Computed values

According to HSE06, AlTiHf₂C₄ in Pmmm has an electronic density of states near the Fermi level (within about 0.2 eV) of 0.301 states/eV per atom.
According to AM05+SOC, CuScMg₂ in F4̄3m (with the lattice vectors of Mg₂ScPd) has an electronic density of states near the Fermi level (within about 0.2 eV) of 0.618 states/eV per atom and a ⟨vF⟩ of 3.852 10⁵ m/s.
According to GGA-PBEsol, RhCoP in P4/nmm has an electronic density of states near the Fermi level (within about 0.2 eV) of 0.776 states/eV per atom, a G_VRH of 93.68 GPa, a Hill-averaged Young's modulus of 251.0 GPa, an elastic constant C11 of 350.7 GPa, an elastic constant C12 of 189.5 GPa and an elastic constant C13 of 200.9 GPa.
According to GGA-PBEsol, AlNi₂Mg in P4/mmm (with the lattice vectors of MgPt₂Al) has an electronic density of states near the Fermi level (within about 0.2 eV) of 0.562 states/eV per atom, a ⟨vF⟩ of 4.398 10⁵ m/s, a direction-averaged ωp of 5.388 eV, an ab-plane unscreened plasma frequency of 5.197 eV, an unscreened plasma frequency along c of 5.750 eV and a ρ0λ averaged over transport directions of 9.623 10⁻¹⁶ Ω m².
According to GGA-PBEsol, In₂AgAuNi in P3m1 has an electronic density of states near the Fermi level (within about 0.2 eV) of 0.472 states/eV per atom, a G_VRH of 25.27 GPa, a Hill-averaged Young's modulus of 70.18 GPa, an elastic constant C11 of 143.5 GPa, an elastic constant C12 of 104.0 GPa and an elastic constant C13 of 69.34 GPa.
According to rVV10, TaTi₂Ge₂Si₄ in C222 has an electronic density of states near the Fermi level (within about 0.2 eV) of 0.321 states/eV per atom.
According to rev-vdW-DF2, Pt₃Ta in Pm3̄m has an electronic density of states near the Fermi level (within about 0.2 eV) of 1.314 states/eV per atom, a ⟨vF⟩ of 2.480 10⁵ m/s, a G_VRH of 71.11 GPa, a Hill-averaged Young's modulus of 196.4 GPa, an elastic constant C11 of 377.7 GPa and an elastic constant C12 of 223.1 GPa.
At the LDA level, Ag3ZnIn2 in P4/mmm shows an electronic density of states near the Fermi level (within about 0.2 eV) of 0.272 states/eV per atom.